DFT results

1. MnNiSb (manganese nickel antimonide) [P6₃/mmc, hexagonal]: r²SCAN calculated E_gap 0.00 eV [experiment: MnNiSb (C1_b half-Heusler, F-43m): band gap = 0 eV (metallic, no gap)]
2. TaV₃Fe₂B₄ (tantalum vanadium iron boride) [Amm2, orthorhombic]: r²SCAN enthalpy of formation -0.66 eV/atom
3. NaLaOsN₄ (sodium lanthanum osmium nitride) [P2₁, monoclinic]: r²SCAN average volume per atom 19.3 Å³ per atom
4. MnCo₂B (manganese cobalt boride) [I4̄, tetragonal]: r²SCAN net magnetization 1.52 μ_B/atom
5. rhombohedral AsI₃ [R3̄, rhombohedral]: r2SCAN+D4 volumetric mass density 4.77 g/cc, energy above the convex hull of competing phases -74 meV/atom [experiment: density = 4.73 g/cm³ (hexagonal, 298 K)]
6. Na₃AlH₄I₂ [Cmc2₁, orthorhombic]: PBE net magnetization 0.00 μ_B/atom
7. LiCrTc₂O₆ (lithium chromium technetium oxide) [R3, rhombohedral]: r²SCAN volumetric mass density 5.67 g/cc, energy above the convex hull of competing phases 40 meV/atom, cohesive energy of the solid 5.40 eV/atom
8. Li₂WO₄ (lithium tungsten oxide) [Fmm2, orthorhombic]: HSE06 enthalpy of formation -2.22 eV/atom [experiment: Li2WO4 (trigonal, R-3): formation enthalpy = -2.375 eV/atom]
9. WOBr₄ [I4, tetragonal], gap: HSE06, wavelength: 589, thickness: 500: an independent-particle absorption spectrum (r2SCAN+rVV10, shifted to HSE06's gap) calculated optical absorption edge minus bandgap 0.00 eV, difference in optical absorption threshold between polarizations 0.39 eV, linear absorption coefficient at a wavelength of 589 nm 17.25 per μm, theoretical maximum solar cell efficiency for a film 500 nm thick 26.8 %
10. EuAu2In [Fm-3m]: PBE average volume per atom 23.2 Å³ per atom
11. TlOsOBr₄ [C2/m, monoclinic]: vdW-DF3-opt2 average volume per atom 24.5 Å³ per atom
12. SeO₂ [P4₂/mbc, tetragonal]: diffusion Monte Carlo on cohesion (with LDA's fixed nodes, against r2SCAN+rVV10) cohesive energy correction ΔE_coh from diffusion quantum Monte Carlo -0.29 eV/atom
13. CaGeN₂ [I4̄2d, tetragonal]: DD-RSH-CAM with spin-orbit coupling calculated E_gap 4.57 eV
14. CsCuCl2 [P3221]: r2SCAN+rVV10 net magnetization 0.00 μ_B/atom
15. SrAl₂O(BO₃)₂ [R32, rhombohedral]: r²SCAN enthalpy of formation -3.06 eV/atom
16. Li₂ZnSiO₄ [Pc, monoclinic]: r²SCAN volumetric mass density 3.50 g/cc, energy above the convex hull of competing phases -39 meV/atom, cohesive energy of the solid 5.08 eV/atom
17. ZrB₃ (zirconium boride) [R3̄m, rhombohedral]: r²SCAN volumetric mass density 4.63 g/cc, energy above the convex hull of competing phases 399 meV/atom, cohesive energy of the solid 6.46 eV/atom, N(EF) 0.37 per eV per atom
18. NiWN2 [P63/mmc]: r²SCAN average volume per atom 9.5 Å³ per atom
19. CoIrP (cobalt iridium phosphide) [Pnma, orthorhombic]: r²SCAN calculated E_gap 0.00 eV
20. KMnNi₃As₃ (potassium manganese nickel arsenide) [Cmcm, orthorhombic]: r2SCAN+rVV10 volumetric mass density 6.20 g/cc, cohesive energy of the solid 3.85 eV/atom, N(EF) 0.48 per eV per atom
21. Hf2AlGe2 [P4/mbm]: PBE enthalpy of formation -0.39 eV/atom
22. Rb3FeCl5 [Cmcm]: r2SCAN+U+rVV10 maximum atomic magnetic moment μ_max 3.54 Bohr magnetons, saturation magnetization 0.00 T, energetic preference for ferromagnetism over the lowest-lying alternative ordering -4 meV per magnetic atom
23. IrMoO4 [P-421m]: PBE incompressibility 249 GPa
24. MgMnS₂ (magnesium manganese sulfide) [Pmma, orthorhombic]: r2SCAN+rVV10 enthalpy of formation -1.37 eV/atom
25. LiAgF₄ (lithium silver fluoride) [I4/mcm, tetragonal]: HSE06 calculated E_gap 3.13 eV
26. ThI2Cl2 [I4122]: PBE net magnetization 0.00 μ_B/atom
27. YAg₂In intermetallic [Fm3̄m, cubic]: PBE volumetric mass density 8.09 g/cc, energy above the convex hull of competing phases -35 meV/atom, cohesive energy of the solid 3.28 eV/atom, N(EF) 0.37 per eV per atom
28. CsTiF₄ (cesium titanium fluoride) [Imma, orthorhombic], species: Cs: r²SCAN energy to give off solid Cs 2.37 eV per Cs atom, weight loss as cesium in the first decomposition step 17.3 %
29. NiCoS₄ (nickel cobalt sulfide) [P2/m, monoclinic]: PBEsol+Gutzwiller m*/m_band (Gutzwiller approximation) 1.17, Gutzwiller linear specific-heat coefficient γ per f.u. 12.2 mJ/(mol K²), RMS local magnetic moment along one axis on the most magnetic site (Gutzwiller approximation) 1.34 Bohr magnetons
30. Na4CoO4F [C2/m]: r²SCAN average volume per atom 13.1 Å³ per atom
31. BaPtF₆ (barium platinum fluoride) [R3̄, rhombohedral]: DD-r2SCANH with spin-orbit coupling excess of the smallest direct bandgap over the fundamental bandgap at the DD-r2SCANH level 0.11 eV
32. LaAuGa intermetallic [Imm2, orthorhombic]: r²SCAN volumetric mass density 9.67 g/cc, energy above the convex hull of competing phases -54 meV/atom, cohesive energy of the solid 4.30 eV/atom, N(EF) 0.42 per eV per atom